DFT results

Crystal & Space group & Case & Functional & Remark & Result \\
\hline
natrochalcite-type RbH$_3$Cu$_2$S$_2$O$_{10}$ & - & - & r2SCAN meta-GGA & not the ground state; doubtful & harmonic mean of the directional hole effective masses 2.999 m0 \\
Ag3P & Pm-3m & - & revTPSS & - & harmonic mean of the directional hole effective masses 0.625 m0 \\
BiSbOS$_2$ & Cmc2$_1$, No. 36 & - & WC & - & harmonic mean of the directional hole effective masses 0.533 m0 \\
RbCaH$_3$ & Pm-3m, No. 221 & +2.4% biaxial strain in the (001) plane & DFT (PBEsol) & doubtful & harmonic mean of the directional hole effective masses 1.454 m0 \\
Pb$_2$GeBr$_6$ & R-3m, No. 166 & - & HSE06 hybrid DFT & doubtful & harmonic mean of the directional hole effective masses 1.878 m0 \\
AuBiO$_2$ & P2$_1$/m, No. 11 & - & rev-vdW-DF2 & - & harmonic mean of the directional hole effective masses 0.904 m0; Voigt–Reuss–Hill shear modulus 20.53 GPa; Young's modulus (Voigt–Reuss–Hill average) 55.85 GPa; ν$_{VRH}$ 0.360 \\
Cs$_2$TlAlCl$_6$ & Fm-3m, No. 225 & -0.75% biaxial strain in the (111) plane & GLLB-SC & - & harmonic mean of the directional hole effective masses 1.431 m0 \\
C$_4$H$_9$PO$_4$S & Pc, No. 7 & - & rVV10 & - & harmonic mean of the directional hole effective masses 1.815 m0 \\
CH$_7$P$_7$O$_4$ & Pc, No. 7 & +2% biaxial strain in the (100) plane & r²SCAN+D3(BJ) & doubtful & harmonic mean of the directional hole effective masses 1.583 m0 \\
C$_2$I$_4$O$_2$Pt$_2$ & C2/c, No. 15 & at 2 GPa & r²SCAN+rVV10 & doubtful & harmonic mean of the directional hole effective masses 1.613 m0 \\
Pb$_2$HgZnSe$_4$ & Pm, No. 6 & - & DFT (PBEsol) & - & harmonic mean of the directional hole effective masses 0.515 m0 \\
MnN$_2$S$_2$ & P-3m1, No. 164 & - & r²SCAN+rVV10 & - & harmonic mean of the directional hole effective masses 0.894 m0; max. atomic spin moment m$_s$ 3.158 μ_B \\